monoclinic CsCoRhSe₃ in P2₁/m, #11 by r²SCAN+rVV10 -> electron mass parallel to the c-axis 1.6 m_e, electron effective mass along [010] 12 m_e
orthorhombic KTaV₂O₈ in Pnma, #62 by r²SCAN -> electron effective mass along [010] 2.4 m_e, electron mass parallel to the c-axis 3.0 m_e, electron mass parallel to the a-axis 6.4 m_e
monoclinic SrSnGe₂S₆ in C2/c, #15 by r²SCAN+rVV10 -> effective electron mass at 23° to the [10−1] direction 0.47 m_e, electron effective mass along [010] 1.3 m_e, effective electron mass at 12° to the [101] direction 2.1 m_e
triclinic KAg₂NbBr₈ in P-1, #2 by r²SCAN+rVV10 -> me* at 9° from the (100) plane normal 0.59 m_e, effective electron mass at 5° to the [011] direction 0.83 m_e, effective electron mass at 20° to the [01−1] direction 1.8 m_e
monoclinic MgCl₂·2H₂O in C2/m, #12 by r²SCAN+rVV10 -> me* at 38° from the (100) plane normal 0.40 m_e, electron effective mass along [010] 0.40 m_e, electron m* at 38° relative to the c axis 0.46 m_e
edenharterite TlPbAs₃S₆ by r²SCAN -> electron mass parallel to the c-axis 0.32 m_e, electron mass parallel to the a-axis 1.8 m_e, electron effective mass along [010] 13 m_e
monoclinic Al₂GeO₄(OH)₂ in C2/c, #15 by r²SCAN -> effective electron mass at 18° to the a direction 0.41 m_e, electron effective mass along [010] 0.48 m_e, electron effective mass at 18° from c* 0.49 m_e
tetragonal Fr₂AgNiF₆ in I4/mmm, #139 by r²SCAN+U -> me* (∥ ab) 0.86 m_e
triclinic Pb₂P₂O₇ in P-1, #2 by r²SCAN -> electron effective mass at 20° from the b axis 0.63 m_e, effective electron mass at 32° to the a direction 1.2 m_e, effective electron mass at 10° to the [10−1] direction 1.7 m_e
orthorhombic CaTi₂O₅ in Pmmn, #59 by r²SCAN -> electron mass parallel to the a-axis 0.81 m_e, electron effective mass along [010] 1.1 m_e, electron mass parallel to the c-axis 17 m_e
monoclinic USe₂Cl₂ in C2/m, #12 by r²SCAN+rVV10 -> effective electron mass at 11° to the [101] direction 6.5 m_e, electron effective mass along [010] 18 m_e
KNaBi2Ti4O12 in Amm2 by r²SCAN -> electron effective mass along [010] 0.79 m_e, electron mass parallel to the a-axis 0.79 m_e
monoclinic KNa₂GaI₄ in P2/m, #10 by r²SCAN+rVV10 -> electron effective mass along [010] 0.35 m_e, electron mass parallel to the c-axis 0.43 m_e, effective mass of electrons normal to the (100) plane 1.9 m_e
Na2MnSe2S in C2/m by r²SCAN -> effective electron mass at 10° to the [10−1] direction 1.3 m_e, effective electron mass at 14° to the [101] direction 2.4 m_e, electron effective mass along [010] 3.4 m_e
Li3PuCl7 in Cm by r²SCAN+rVV10 -> electron m* at 4° relative to the c axis 24 m_e
trigonal LuCuS₂ in P3m1, #156 by r²SCAN -> me* (∥ ab) 0.56 m_e, electron mass parallel to the c-axis 2.3 m_e